Simulation summary

Within DFT-PBE, CuNi2TeO6 (R3) is found to have a calculated bandgap of 0.0 eV. AgBaBi (P6$_{3}$/mmc, hexagonal) was studied in mBJ, where its calculated bandgap equals 0.0 eV. Al$_{2}$NaZn$_{2}$ (I4/mmm, tetragonal) (+3.6% shear deformation between [001] and [110]) was studied in DFT (LDA), where its calculated bandgap equals 0.0 eV. Within DFT-PBE, B20 NiSi (P2$_{1}$3, cubic) (-4.5% uniaxial deformation along [111]) is found to have a calculated bandgap of 0.0 eV. In the lab, unstrained NiSi (Pnma) shows a band gap of 0 eV (metallic, no gap). Within hybrid DFT (HSE06), Ba2PbSnO6 (Fm-3m) (on the lattice of Ba2TiSnO6) is found to have a calculated bandgap of 1.6 eV. Within SCAN, Se$_{2}$Te$_{6}$VW$_{3}$ (Pm, monoclinic) is found to have a calculated bandgap of 0.0 eV. Within B3LYP, SrTi2GeO6 (P4/mmm) (at 6 GPa) is found to have a calculated bandgap of 3.8 eV. HfO$_{6}$SnSr$_{2}$ (P4/m, tetragonal) was studied in DFT-PBE, where its calculated bandgap equals 3.2 eV. ordered MoSe$_{0.5}$Te$_{1.5}$ (P$\bar{6}$m2, hexagonal) ((0001)-plane biaxial strain: -2%) was studied in rev-vdW-DF2, where its calculated bandgap equals 0.3 eV. CdPb$_{3}$S$_{4}$ (Pmmm, orthorhombic) was studied in revPBE, where its calculated bandgap equals 0.3 eV. Within LDA (VWN), Co$_{6}$MoNb (P$\bar{6}$m2, hexagonal) (-2.25% uniaxial deformation along [0001]) is found to have a calculated bandgap of 0.0 eV. H$_{2}$KLiS$_{2}$ (P$\bar{4}$m2, tetragonal) was studied in DFT-PBEsol, where its calculated bandgap equals 3.0 eV.